Compound, System, Method, Remark, Result
free-standing (011) slab of monoclinic (P21/c) ZrO2 with 8 cation layers, each surface carrying 3 added HF per 38 Å², r²SCAN+rVV10, the same calculation in HSE06 missed its lab check; sensitive to the arrangement of H; the k-mesh can miss a band edge, ionization energy from the bulk VBM averaged over both surfaces 7.84 eV
free-standing (010) slab of monoclinic (P21/c) HfO2 with 6 cation layers, clean surface, HSE06 on r²SCAN+rVV10 geometries, this method missed its lab check; the k-mesh can miss a band edge, ionization energy from the bulk VBM averaged over both surfaces 9.02 eV
free-standing (-101) slab of monoclinic (P21/c) Hf0.5Zr0.5O2 with 8 cation layers, "Hf and Zr ordered on alternate planes, bare slab biaxially strained by -1.5%", one-shot HSE06 on r²SCAN+rVV10 orbitals and geometries, not checked against measurements; the k-mesh can miss a band edge, VBM depth below the mean vacuum level of the two faces 7.42 eV; E_ea averaged over the two sides 2.04 eV; theoretical energy band gap (counting any surface states) 5.37 eV